Simulation summary

A Bi substitutional neighboring an Al substitutional in diamond-cubic Ge (at the measured lattice, charge 0, atom: Ge with 1 Al at 2.42 Å and 3 Ge at 2.44 Å, 2.4 Å from the defect) was studied in DFT-r2SCAN, where its Bader charge of Ge (ground state) equals -0.51 e and its change in the Bader charge of Ge (from the perfect crystal) equals -0.51 e.